Computed values

| Crystal | Space group | System | Theory | Result |
|---|---|---|---|---|
| AgHg2InS3Se | Cm, monoclinic | - | DFT (PBEsol) | S-wave velocity of the polycrystalline material 1.525 km/s; Debye temperature derived from elastic moduli 174.1 K |
| LaScNi2Al2 | P-3m1 | - | HSE06 hybrid DFT | lowest zone-center optical phonon frequency (negative if imaginary) 58.83 1/cm |
| InFeCl6 | P-1 | - | DFT (PBEsol) | VRH shear modulus G 21.45 GPa; VRH Young's modulus 51.73 GPa; highest Γ-point phonon frequency of the simulation cell 302.2 1/cm; VRH Poisson's ratio 0.206; longitudinal sound velocity vl (polycrystalline) 4.041 km/s; S-wave velocity of the polycrystalline material 2.459 km/s |
| GaAlB2Sb4 | Cm | - | DFT (PBEsol) | lowest zone-center optical phonon frequency (negative if imaginary) 44.83 1/cm |
| BiHf2Ir2Sb | P-4m2, tetragonal | - | PET-OMAD-S (machine-learned potential) | VRH shear modulus G 54.13 GPa; VRH Young's modulus 145.3 GPa; single-crystal elastic constant C11 233.2 GPa; single-crystal elastic constant C12 113.0 GPa; single-crystal elastic constant C13 119.5 GPa; single-crystal elastic constant C33 213.3 GPa |
| MgP2 | I4122, tetragonal | - | DFT-LDA | K0 51 GPa |
| ordered AlP0.5As0.5 | Pmc21, orthorhombic | +1% uniaxial deformation along [100] | DSH | calculated direct band gap 2.493 eV |
| Cd2YSbO6 | R3 | on the lattice of Cd2YBiO6 | r2SCAN meta-GGA | lowest zone-center optical phonon frequency (negative if imaginary) 82.95 1/cm; mean electronic dielectric constant ε∞ 4.263; direction-averaged n(0) 2.065; birefringence Δn (ne − no) -0.053 |